intermetallic Mo2CuAl (space group P4/mmm, tetragonal) (on the lattice of Ti2CuAl) was studied in PET-OMat-S (machine-learned potential) (remark: without LO-TO splitting), where its highest phonon wavenumber at q = 0 (without LO–TO splitting) equals 340 cm-1.

RbLi2P (space group R-3m) was studied in PET-MAD-S 1.6 (machine-learned potential) (remark: without LO-TO splitting), where its highest phonon wavenumber at q = 0 (without LO–TO splitting) equals 462 cm-1.